Computed values

HSE06 + Boltzmann transport with a constant mean free path gives tetragonal LaPd<sub>2</sub>Sb<sub>2</sub> (space group P4/nmm, #129) (r2SCAN structure) (remark: the same calculation in r2SCAN missed its lab check) an initial slope dρ_H/dB of the ordinary Hall resistivity for B ∥ a at 295 K (negative if electron-like) of 4.96 ×10⁻¹⁰ m³/C, an ordinary Hall coefficient R<sub>0</sub> in the low-field limit (T = 295 K, H ∥ c, negative for electrons) of -0.507 ×10⁻¹⁰ m³/C and a low-field ordinary Hall constant at 295 K, averaged over field directions (positive if hole-like) of 3.14 ×10⁻¹⁰ m³/C.
ωB97M-V//ωB97X-D3(BJ) predicts that the gas-phase dissociative ionization e⁻ + GeMe(NH2)3 → Ge(NH2)3 + CH3⁺ + 2 e⁻ (remark: not checked against measurements) has a 0 K thermochemical limit for the reaction of 13.07 eV.
HSE06-D3(BJ) on r2SCAN+rVV10 geometries predicts that one N2 molecule on free-standing monolayer 1H-MoS2 with one S vacancy in the upper face (chemisorbed) (remark: one such state, which may not be the lowest) has a total magnetic moment μ<sub>tot</sub> (spin contribution) of 2 μB and a calculated Γ-point band gap (80-atom sheet supercell) of 1.97 eV.
r2SCAN gives N on O's site in HfSiO4 (space group I41/amd) (in its lowest form at each charge) (remark: not checked against measurements) a defect relaxation volume for q = 0 of 2.5 Å^3.
ωB97X-D3(BJ) predicts that gaseous IrOBr4⁻ (triplet, anion of: tetrabromooxoiridium) has a Hirshfeld atomic charge of Ir of 0.32 e, a Hirshfeld atomic charge of O of -0.19 e, a net charge on each Br atom from Hirshfeld population analysis of -0.28 e, a spin population (Hirshfeld) of the iridium atom of 0.93, a spin population (Hirshfeld) of the oxygen atom of 0.86 and a Hirshfeld ρ<sub>s</sub> per Br atom of 0.05.
r2SCAN+rVV10 predicts that one N2 molecule in amorphous-phase ZrO<sub>2</sub> (at one cell's bottleneck, centred 1.51 Å from the nearest atom of the undisturbed glass, closest contact N to O 2.03 Å, at the transition state) (remark: a learned potential made the glass; for the intact gas, which may also react with the glass; one of the path's saddles is unconfirmed, so the barrier may be too low; a lower path may be missing) has a highest harmonic normal-mode frequency of the gas species with the glass network fixed of 2230 1/cm, a 2nd highest harmonic vibrational wavenumber of the guest in the rigid glass of 520 1/cm, a harmonic wavenumber ν̃ of the 3rd highest guest mode in a rigid glass matrix of 440 1/cm, a guest harm. vib. freq. (4th highest, glass fixed) of 330 1/cm and a guest harm. vib. freq. (5th highest, glass fixed) of 200 1/cm.
ωB97M-V//PBE0-D3(BJ) gives the gas-phase reaction AlPhCl2 → AlCl2 + Ph (remark: not checked against measurements) a bond strength as the dissociation enthalpy at T = 298 K of 401.8 kJ/mol, a Gibbs free energy of reaction at 298 K and 1 bar of 347 kJ/mol, a Gibbs free energy of reaction at 500 K and 1 bar of 308 kJ/mol and a Gibbs free energy of reaction at 700 K and 1 bar of 270 kJ/mol.
r2SCAN+rVV10//rev-vdW-DF2 predicts that the reaction CH2CO* → CHCO* + H* on Ru(10-11) (remark: not checked against measurements) has a ΔE<sub>rxn</sub> (species adsorbed separately) of -0.34 eV.
DD-r2SCAN predicts that the C interstitial in α-quartz silica (net spin 1 μB at charge +1 and 0 μB at charge 0) (remark: one charge is never the lowest (negative U); the same atoms are lower as another defect; such values missed their lab check) has a 0 K emission peak width (FWHM) for capture of a CBM electron by the +1 charge state of 0.76 eV and a 0 K emission peak width (FWHM) for capture of a VBM hole by the 0 charge state of 0.71 eV.
r2SCAN+rVV10 on rescaled r2SCAN geometries predicts that the bound C–vacancy pair, with the vacancy on the Si site, in orthorhombic TiSi<sub>2</sub> (titanium disilicide) (space group Fddd, #70) (C next to 3 Si and 1 Ti, including the vacancy's formation, C taken from diamond, removed Si referred to the pure element) (remark: not checked against measurements) has a solution energy without ZPE correction of 3.05 eV.
r2SCAN predicts that an As dangling bond with two Ga and one Al back bonds near the interface between Al<sub>2</sub>O<sub>3</sub> and As-terminated GaAs(001) (1.0 Å into the GaAs from interface 2, the lower As-terminated (001) face of GaAs against Al2O3, total charge 0, reaction: among the atoms of As• + HF, a step that breaks As-H and Al-F and forms As-H and Al-F) (remark: one path at one site in one model; a more direct path may be much lower; an end point may not be fully relaxed; more than one step, with one saddle converged; only H's modes are counted, with one too many at the saddle; not checked against measurements) has a ZPE correction to the forward barrier (H) of 0.008 eV, a ΔE<sub>ZPE</sub>‡ (forward, D) of 0.006 eV, a ΔZPE‡_rev (H) of 0.003 eV, a ΔZPE of the reverse barrier with deuterium of 0.002 eV, a ΔZPE of reaction for H of 0.005 eV and a ΔE<sub>ZPE</sub> (reaction, D) of 0.004 eV.
r2SCAN+rVV10 gives a lone Pt adatom on TiN(111) with F filling all the sites that the next N layer would occupy (including any reaction with the surface) (remark: this method missed its lab check; it reacts with the surface, and a lower structure may well be missing; an idealized termination) a single-atom adsorption strength relative to the gas-phase atom (higher = more strongly bound) of 3.73 eV.
HSE06-D3(BJ)//r2SCAN+rVV10 predicts that the reaction GaCl* + F* + HCl(g) → GaCl2* + HF(g) at a top Ga atom (originally bonded to 5 F) on GaF3(01-12) at its fivefold site (2.01 nm² cell) (remark: not checked against measurements; a state may be metastable) has a reaction energy of the ligand uptake step of 0.16 eV.
r2SCAN+rVV10 predicts that an O atom (bonded to C, and to Si of the surface) of intact adsorbed acetic acid on clean Si(100)-p(2×2) with buckled dimers (coverage 0.85 per nm²) has an oxygen–carbon bond length of 1.44 Å, a distance from adsorbate O to the bonded surface Si atom of 1.70 Å and a height z (z = 0 at the top heavy atom of the adsorbate-free surface) of 1.3 Å.
B2GP-PLYP-D3(BJ)//ωB97X-D3(BJ) predicts that the gas-phase dissociative electron attachment e⁻ + CHCl=CHCl → CHClCH⁻ (as loosely held pieces) + Cl (parent molecule: (Z)-1,2-dichloroethylene) (remark: not checked against measurements) has a 0 K thermochemical limit for the reaction of 0.71 eV.
r2SCAN+rVV10 predicts that a free-standing HfO<sub>2</sub> slab (parent phase: tetragonal P42/nmc, orientation: (100), cation layers: 8) (indexed on a 3.6 × 3.6 × 5.2 Å cell, with 1 NH3 taken up on each face per 37 Å² cell) (remark: not checked against measurements; it may have no barrier to the lower form; only metastable) has an average cation Bader charge in cation layer 1 from the surface (averaged over both surfaces) of 2.60 e, an average cation Bader charge in cation layer 2 from the surface (averaged over both surfaces) of 2.67 e, an average cation Bader charge in cation layer 3 from the surface (averaged over both surfaces) of 2.66 e and an average cation Bader charge in cation layer 4 from the surface (averaged over both surfaces) of 2.67 e.
ωB97M-V//ωB97X-D3(BJ) gives the gas-phase dissociation PHMe2⁺ → PHMe⁺ + CH3 (remark: not checked against measurements) a dissociation energy D_0 of 3.37 eV.
r2SCAN+rVV10 predicts that the Wulff shape of rutile (P42/mnm) TiO2 (bare, built from the faces (001), (100), (101), (110)) (remark: not checked against measurements) has an area share of the (110) faces of 62 %, an area share of the (101) faces of 32 %, an area share of the (100) faces of 6 % and an area share of the (001) faces of 0.0 %.
B3LYP-D4/C-PCM predicts that the aqueous oxidation of the Ga-Sb bond of GaCl2(H2O)-SbH2 (a cluster model of GaSb) by Br2 (3 further explicit waters, etchant at 1 mol/L, multistep oxidation) (remark: this method missed its lab check; rough, as its top isn't a saddle; B3LYP-D4 and ωB97M-V disagree, so the saddle may be misplaced; the metal has fewer neighbors than in many solids, so may react far more easily than its film; the metal may hold too few waters; ωB97M-V's barriers on metals are below measured ones) has a Gibbs free energy increase at 25 °C between the two points that define the ωB97M-V barrier of -15.6 kJ/mol.
B3LYP-D4/C-PCM with no outer waters predicts that [RuF(OH)<sub>3</sub>(H<sub>2</sub>O)<sub>2</sub>]⁻(aq) (octahedral, doublet) has a bond distance d(O–H) for the H with the most positive atomic charge of 0.972 Å, a ZPVE of 236.8 kJ/mol and a number of atoms coordinated to Ru of 6.
HSE06 predicts that interstitial H near the interface of SiO2 on Si(110) (7.5 Å into the Si from interface 2, bonded to 2 Si at charge +1, bonded to 1 Si at charge -1) (remark: one site in one model; a metastable level; this method missed its lab check) has a trap energy E<sub>T</sub> − E<sub>V</sub> for the +1/0 transition, referenced to the Si valence band of 0.96 eV, a depth of the (+1/0) transition level below the Si conduction band edge of 0.16 eV, a (+1/0) charge transition level above the a-SiO<sub>2</sub> VBM of 4.54 eV, a (+1/0) charge transition level below the CBM of amorphous SiO<sub>2</sub> of 2.93 eV, a trap energy E<sub>T</sub> − E<sub>V</sub> for the 0/-1 transition, referenced to the Si valence band of 0.60 eV and a depth of the (0/-1) transition level below the Si conduction band edge of 0.52 eV.
a collision-limit estimate on ωB97M(2)//PBE0-D3(BJ) gives the gas-phase reaction BMeF2 → BF2 + Me (remark: not checked against measurements) a common logarithm of an upper bound on the high-pressure-limit rate constant in s⁻¹ at 200 °C of -33.0, a common logarithm of an upper bound on the high-pressure-limit rate constant in s⁻¹ at 300 °C of -24.0 and a common logarithm of an upper bound on the high-pressure-limit rate constant in s⁻¹ at 400 °C of -17.8.
ωB97M-V//ωB97X-D3(BJ) gives the gas-phase dissociation MoCp(allyl)(CO)2⁻ (rearranged) → Mo(allyl)(CO)2⁻ + Cp (remark: not checked against measurements) a dissociation energy D_0 of 3.44 eV.
r2SCAN + a Boltzmann size-effect model gives L12 ZrIr<sub>3</sub> ((001) top surface, current along [100], single crystal with fully diffuse surfaces) (remark: not checked against measurements; its bulk resistivity comes from a calculation that missed its lab check) an electrical resistivity as a 5 nm thin film at 295 K of 17.8 μΩ cm, an electrical resistivity as a 10 nm thin film at 295 K of 13.6 μΩ cm and an electrical resistivity as a 20 nm thin film at 295 K of 11.4 μΩ cm.
scalar-relativistic CCSD(T) gives a single gas-phase pair of neutral Sc and Tl atoms (lowest electronic state found, spin-unrestricted) (remark: unlike r2SCAN's) a net number of unpaired spins at a separation of 1.2 Å of 2 and a net number of unpaired spins at a separation of 1.6 Å of 2.
r2SCAN predicts that an In atom (bonded to 5 O; 3.51 Å from the defect) at interstitial H (charge -1; as H on metal; nearest metals Zn at 1.6 Å, Zn at 1.7 Å, Ga at 2.7 Å, In at 2.9 Å and In at 3.3 Å) in amorphous InGaZnO<sub>4</sub> generated with a cooling rate of 3 K/ps (remark: such values missed their lab check, which had only other elements; a learned potential made the glass; usually not the lowest form at this charge) has a C_Q(¹¹⁵In) of -66 MHz and an asymmetry parameter η of the electric field gradient tensor of 0.54.
PBEsol on rescaled r2SCAN geometries gives (111) cleavage through a layer of substitutional As on Rh sites in cubic Rh (rhodium) (space group Fm-3m, #225) (4.0 As per nm² or 1 per 4 primitive cells of the plane, neutral cell, cut between atomic planes 2.19 Å apart) (remark: not checked against measurements) a change in the work of rigid separation from the pure host value, per arsenic atom of -1.29 eV, a rigid-block cohesive strength estimated at the separation of maximum traction in r2SCAN of 31.3 GPa and a relative change in maximum cleavage stress with respect to the pristine crystal, estimated at the separation where the r²SCAN traction peaks of -17.3 %.
PBEsol gives polar o-ZrO<sub>2</sub> co-doped on the cation sublattice with Ba (3.12%) and Nb (6.25%) (stress-free, one quasi-random Zr29Nb2BaO64 cell) (remark: not checked against measurements) an average high-frequency dielectric constant ε<sub>∞</sub> of 5.62.
RPBE//rev-vdW-DF2 gives SiH2Cl2 adsorbed on Si-terminated Mo3Si(110) (remark: the same calculation in rev-vdW-DF2 missed its lab check; some starts fell apart, so it may be short-lived) an adsorption energy E<sub>ads</sub> (negative = bound) of -0.77 eV and a ΔE<sub>f</sub> (vs. HCl(g), SiH<sub>4</sub>(g), H<sub>2</sub>(g)) of -2.19 eV.
scalar-relativistic r2SCAN gives a single gas-phase pair of neutral Zr and Sb atoms (lowest electronic state found, spin-unrestricted) a ⟨S²⟩ value at R = 0.8 Å of 0.75, a ⟨S²⟩ value at R = 0.9 Å of 0.75, a ⟨S²⟩ value at R = 1 Å of 0.75, a ⟨S²⟩ value at R = 1.1 Å of 0.75, a ⟨S²⟩ value at R = 1.2 Å of 1.26 and a ⟨S²⟩ value at R = 1.3 Å of 3.76.
scalar-relativistic MP2 gives an isolated pair of neutral Rb and Au atoms (lowest electronic state found, relative to the separate atoms) (remark: not checked against measurements) an interaction energy ΔE<sub>int</sub> at 1.8 Å of 6.574 eV, an interaction energy ΔE<sub>int</sub> at 2 Å of 1.696 eV, an interaction energy ΔE<sub>int</sub> at 2.2 Å of -0.691 eV and an interaction energy ΔE<sub>int</sub> at 2.4 Å of -1.912 eV.
RPBE//r2SCAN+rVV10 predicts that Mo(110) + 0.5 ML O (2×1, 3-fold hollow) + 14.3 Cl(ads) per nm² (1.12 nm² cell) (remark: a rebuilt layer, which a real surface needn't reach; r2SCAN+rVV10 missed its lab check on level shifts) has a work function Φ of 5.36 eV and a work function change relative to the unmodified surface of 0.46 eV.